(110) orthorhombic Pd3PtW2 surface (space group #25), 4.5 Å thick film
functional: hybrid DFT (HSE06)
remark: doubtful: it includes the strain energy of another functional's geometry
surface energy: 2.00 J m⁻²

Ta3Nb13 (space group Amm2), neutral Nb-on-Ta antisite (next to 6 Nb and 2 Ta), 32-atom cell
functional: hybrid DFT (HSE06)
electronic density of states near the Fermi level (within about 0.4 eV): 1.155 states/eV per atom

Ca2Cu3, (10-10) film, about 11 Å thick, with Sr for the outermost Ca
functional: DFT (PBEsol)
remark: doubtful
electronic density of states near the Fermi level (within about 0.2 eV): 0.627 states/eV per atom

Sc2ZnAl3 (space group R-3m), Lu substituting for Sc, 1 in 8
functional: DFT (r2SCAN)
unit-cell parameter a: 5.356 angstrom
unit-cell edge length c: 12.83 angstrom
mean distance between the dopant and its 16 nearest neighbours: 3.165 angstrom
change in cell volume per atom: 0.830 %